| compound | functional | remark | standard deviation over samples of the activation energy of the defect's diffusivity (charge +1, 100 to 400 °C) [eV] |
|---|---|---|---|
| H interstitial in amorphous Ga-Zn-O (Ga:Zn = 1:5) | HSE06 + transition-state theory with r2SCAN prefactors | a learned potential made the glass; the activation energy is too high, to judge by measurements | 0.22 |
| interstitial H in amorphous In-Ga-Zn oxide (In:Ga:Zn = 2:1:3) | DD-PBE0 + transition-state theory with r2SCAN prefactors | a learned potential made the glass; the activation energy is too high, to judge by measurements | 0.15 |